| Crystal | Symmetry | Functional | Average Bader charge of Sc [e] | Average Bader charge of Nb [e] |
|---|---|---|---|---|
| Sc5Nb | Cmmm | r²SCAN | 0.68 | -3.41 |